compound	symmetry	case	theory	remark	result
α-cristobalite SiO2(101) with 4.9 single silanols per nm²	-	band of the rock of CH3 bonded to Si (mixed with the antisymmetric Si-C stretch of CH3 bonded to Si; the 3rd highest in wavenumber of 3 such; 2 modes per cell) at the reacting site before the step O-SiMe3* + Sn(NMe2)4 → O-Sn(NMe2)3* + SiMe3(NMe2) (earlier: SiMe3(NMe2) binds at O-H and loses NMe2 as HNMe2), 1.6 nm² cell	GGA-PBEsol	such values missed their lab check in r2SCAN+rVV10	intensity-weighted mean harmonic frequency 651 cm-1
H-terminated GaN(0001) apart from the reaction site	-	reaction SiH3* + H* → SiH4(g) (recombinative desorption) at two neighbouring top atoms (Ga-SiH3 and Ga-H), H on 3 of every 4 surface atoms, 1.05 nm² slab cell	r2SCAN+rVV10	the saddle covers only a later part of the step; the surface rearranged as it relaxed	TS distance between the Si and H atoms that become bonded 1.54 Å; transition-state interatomic distance of the Ga–Si bond broken in the reaction 3.14 Å; transition-state interatomic distance of the Ga–H bond broken in the reaction 2.16 Å; lower bound on the imaginary mode frequency at the first-order saddle point 231 cm-1
clean Si(001)-2×1, strained by −1.5% in its plane	-	neutral As atom on Si's site, lateral cell size 2.29 nm²	rev-vdW-DF2//r2SCAN+rVV10	r2SCAN+rVV10 missed its lab check; a carrier lies partly on the slab's underside; may include the trapping of the dopant's carrier	segregation energy from the ninth atomic layer to the top atomic layer (negative if favourable) -1.21 eV; segregation energy L9 → L2, negative if segregation is favoured -0.28 eV; ΔE_seg, 9th-to-3rd-layer inter-row site, negative = favorable -0.09 eV; E_seg from layer 9 to layer 3 under a dimer row, negative if favourable -0.29 eV; fourth-layer between-row segregation energy relative to the ninth layer, negative if favourable -0.13 eV; segregation energy from the ninth atomic layer to the fourth atomic layer (under a dimer row), negative if favorable -0.34 eV
amorphous-phase InGaZnO₄	-	reaction Ga-O + CH3OH → Ga-OCH3 + H-O of one molecule with one Ga-O bond, one representative 1.86 Å bond, the attacked gallium having 5 O neighbours and the leaving O having 2 Ga, 1 In and 1 Zn neighbours at 91°, 100° and 158° from the bond	PBE0-D3(BJ) on r2SCAN+rVV10 geometries	barely checked against measurements; a learned potential made the glass; other bonds change too; probably about 0.2 eV too low, to judge by coupled cluster on molecules; the search is unsure in glasses with a metal; the attacked bond doesn't fully break; includes a lasting rearrangement of the glass	transition state energy ETS (referenced to the free gas and pristine glass) 3.05 eV
amorphous oxide with a metal composition of In:Ga:Zn = 1:1:4	-	O atom (bonded to 1 In and 2 Zn; 3.53 Å from the defect) at an O vacancy (charge +2; the missing O was bonded to 1 In and 2 Zn; nearest metals Zn at 1.9 Å, Zn at 2.2 Å, Zn at 2.6 Å, In at 3.0 Å and In at 3.4 Å)	r2SCAN meta-GGA	not checked against measurements; a learned potential made the glass; without the cell's charged background, about 0.2 eV higher per unit of positive charge; with the core hole its sign may differ	initial-state oxygen 1s core-electron binding energy minus its mean value in the film without defects -0.41 eV; O 1s binding energy shift in the initial-state approximation, relative to the same atom without the defect -0.16 eV
H-passivated 4H-SiC(000-1), one H on each outermost C, after 4.1 H per nm² have been taken up	-	A = 0.98 nm² per surface cell	HSE06//r2SCAN+rVV10	a rebuilt layer, which a real surface needn't reach; on the hexagonally stacked one of this polytype's two terraces; r2SCAN+rVV10 missed its lab check on level shifts	Ev of the slab's upper half relative to E_vac -4.93 eV; LUMO level of the upper half of the slab relative to vacuum -1.43 eV
bare (100) face of TiN	-	C atom (bonded to 3 H and Al; one of 2 alike) of intact adsorbed AlHMe2, 0.86 nm⁻² coverage	r2SCAN+rVV10	-	C-H bond length (min) 1.09 Å; longest C–H bond length 1.10 Å; length of the C–Al bond 1.98 Å; height above the topmost non-hydrogen atom of the adsorbate-free surface 2.7 Å
reaction Co(tmeda)* → Co* + tmeda* on Co/Si-terminated CoSi2(110)	-	tmeda: tetramethylethylenediamine	RPBE//rev-vdW-DF2	this method puts whole depositions too far uphill	reaction energy with each species adsorbed separately -0.69 eV
(2×1)-reconstructed Ge(100) surface with each dimer atom capped by a single H	-	etch step (*Ge)Ge(OH)3 + H2O(g) → *GeH + Ge(OH)4(g) (H2O breaking the last Ge-Ge back bond; once the site has reacted with 2 H2O), 1.28 nm² slab model	r2SCAN+rVV10	its k-points omit Γ, so the gap may be too wide; may include the relief of strain in an etched pit	calculated electronic gap of the thin product slab (surface states included, no gas-phase products present) 1.50 eV
reaction Hf(NH3)Cp2Cl* → Hf(HCl)(NH2)Cp2* on Hf/N-terminated HfN(100)	-	-	optB88-vdW//rev-vdW-DF2	the same calculation in rev-vdW-DF2 missed its lab check; only an estimate, as no saddle converged; a reactant or product has no intact minimum	activation energy (Ea) relative to the adsorbed reactant state 2.18 eV
zinc-blende AlP	F-43m	Pd on Al's site	r2SCAN with HSE06 band edges	-	q_max (stable charge states) 1 e
(Al, P) co-doped monoclinic Hf₀.₅Zr₀.₅O₂ (P21/c) with 3.12% Al and 3.12% P on the cation sites	-	cell and ions relaxed to zero stress, single Hf₁₅Zr₁₅AlPO₆₄ SQS cell	r2SCAN meta-GGA	not checked against measurements	smallest of the three pseudocubic lattice parameters 5.126 Å; intermediate pseudocubic lattice parameter 5.156 Å; longest edge of the pseudocubic cell 5.359 Å
reaction Cu(hfac)(vtms)(g) + 1/2 N2H4(g) → Cu(s) + Hhfac(g) + vtms(g) + 1/2 NHNH(g)	-	Hhfac: hexafluoroacetylacetone (enol), hfac: hexafluoroacetylacetonate, vtms: vinyltrimethylsilane, SiC5H12	r2SCAN+rVV10//rev-vdW-DF2	this method missed its lab check, putting depositions too far uphill	electronic energy change of the reaction, ΔE 0.77 eV; ΔrG at 200 °C, pi = 1 bar for every gas -0.19 eV; ΔrG at 300 °C, pi = 1 bar for every gas -0.37 eV; ΔrG at 400 °C, pi = 1 bar for every gas -0.55 eV
hexagonal La₂O₃	-	chromium substitutional on lanthanum (Cr_La), μ_tot(q = +3) = 0 μB, μ_tot(q = +2) = 1 μB	HISS + one-dimensional multiphonon theory with HSE06 coupling	a lower electronic state was found; the host also self-traps holes; such values missed their lab check badly, and real capture can be far faster	direct multiphonon hole capture cross-section at 300 K, charge state +2 9.8e-19 cm²
reaction Ru(CH3)Cp(CO)2* → RuCp(CO)2* + CH3* on Ru(0001) precovered with 7.5 CO per nm²	-	lateral cell area: 1.59 nm²	harmonic transition-state theory on RPBE//rev-vdW-DF2	may be too fast, as any rise to the separated fragments isn't counted; the reactant is unbound in this method, so this means little	log10 kf(200 °C) in s⁻¹ 8.8; log10 kf(300 °C) in s⁻¹ 9.6; log10 kf(400 °C) in s⁻¹ 10.1
an O vacancy in amorphous In-Ta oxide (In:Ta = 5:1)	-	mean over 3 sites with 3 In around the O site	HSE06 hybrid DFT	a learned potential made the glass; not checked against measurements; the RPA puts such levels lower in energy; single trapped electrons weren't searched, and may be lower in hybrids; at some sites another trap is over 1 eV lower	thermodynamic +2/0 transition level measured down from the CBM, both charges on a single site 0.30 eV